Simulation summary

harmonic transition-state theory on RPBE//rev-vdW-DF2 gives the decomposition of surface-bound (CH3)2NNH2 to surface-bound CH3N(CH2)NH2 and H on Mo(110) with 8.0 coadsorbed Cl atoms per nm² (surface cell area 1.12 nm²) (remark: the barrier may be too high, as the path starts above the reactants' lowest state; may be too fast, as any rise to the separated fragments isn't counted) a log10 of the reaction probability per collision from the gas (300 °C, if the layer doesn't block it) of -26.7. harmonic transition-state theory on r²SCAN+rVV10//rev-vdW-DF2 predicts that the reaction Ru(PhEt)(chd)* → Ru(cyclo[C(CH2CH2)CHCHCHCHCH])(chd)* + H* on Ru(10-15) precovered with 1.2 PhEt per nm² (1.69 nm² cell, PhEt: ethylbenzene, chd: 1,3-cyclohexadiene) (remark: the same calculation in rev-vdW-DF2 missed its lab check on clean surfaces' barriers; may be too fast, as any rise to the separated fragments isn't counted) has a log10 of the reaction probability per collision from the gas (300 °C, if the layer doesn't block it) of 0.0.